Computed values

| compound | space group | case | theory | remark | result |
|---|---|---|---|---|---|
| Fe<sub>4</sub>Co(010) surface | Fmmm, orthorhombic | 4.0-Å-thick slab | optB88-vdW | - | density of states within about 0.2 eV of the Fermi level 1.043 states/eV per atom; largest spin moment on one atom 2.685 μB |
| tetragonal SrTiO<sub>3</sub> | - | iridium substitutional on titanium, substitution level 1/8 | DFT-LDA | doubtful: it includes the strain energy of another functional's geometry | substitution energy 7.65 eV |
| Sc<sub>6</sub>Ru<sub>6</sub>ZnGa<sub>17</sub> | Fm-3m, cubic | - | DFT (r2SCAN) | - | lattice constant a 12.42 Å |
| PuOF | P4/nmm, tetragonal | nitrogen substitutional on oxygen, substitution level 1/8 | hybrid DFT (HSE06) | - | net spin moment of the cell 39 μB; largest spin moment on one atom 4.952 μB |
| MgTiNi2Sb2 | I-42d | Cu substituting for Ni, 1 in 8 | BEEF-vdW | doubtful: it includes the strain energy of another functional's geometry | substitution energy 1.32 eV |
| Ru<sub>5</sub>Ir(10-10) surface | P-62m, hexagonal | 16.2-Å-thick slab | PET-OMat-S (machine-learned potential) | - | surface energy 3.26 J/m² |
| Hf2Nb2CN2 | Imm2 | (010) surface, 8.9 Å film | DFT (PBEsol) | - | surface energy 1.87 J/m² |
| MgVO<sub>3</sub> | Cmcm, orthorhombic | - | DFT (PBEsol) | doubtful | mean electron effective mass 2.15 electron masses |